Calculated properties

optB86b-vdW run on ordered Sn0.5Ge0.5F2 (P2/c) finished: volume = 16.8 Å³ per atom
DFT-r2SCAN run on LiNi3N (Pm-3m) finished: formation energy = -0.15 eV per atom
r2SCAN+rVV10 run on NbOCl2 (Pmn21) finished: formation energy = -2.13 eV per atom; vs observed: NbOCl2 (C2): formation enthalpy = -185.1 kcal/mol (298 K)
DFT-HSE06 run on SrMg5As4 (P-3m1) finished: theoretical least direct gap = 1.94 eV
DFT-r2SCAN run on Rb2LiNiH6 (P-3m1) finished: volume = 14.2 Å³ per atom
DFT-r2SCAN run on rhombohedral GeSe finished: electronic permittivity = 24.86
r2SCAN+U run on CoInO3 (R3c), no spin finished: formation energy = -1.46 eV per atom
r2SCAN+rVV10 run on CsBrF2 (P4/mmm) finished: formation energy = -1.90 eV per atom
DFT-HSE06 run on AlPO4 (Cc) finished: theoretical least direct gap = 7.61 eV
PBEsol with the coupling to phonons run on CaLaSb (I4/mmm) finished: Sommerfeld coefficient γ = 5.70 mJ/(mol K²)
rev-vdW-DF2 run on ordered In0.5Ga0.5S (R3m) finished: density = 4.29 g/cm³, energy above competing phases = 37 meV/atom
a learned potential, harmonic, on a structure that the potential relaxed and DFT didn't run on Cs2AgGaF6 (C2/m) finished: lowest optical phonon at Γ (negative if imaginary) by a learned potential = 7 cm⁻¹, highest phonon at Γ without the LO shift by a learned potential = 575 cm⁻¹, lowest phonon among the waves that double the cell (negative if imaginary) by a learned potential = 6 cm⁻¹, most imaginary phonon (negative, or 0 if there is none) by a learned potential = 0 cm⁻¹, top of the phonon spectrum by a learned potential = 575 cm⁻¹, mean phonon frequency by a learned potential = 208 cm⁻¹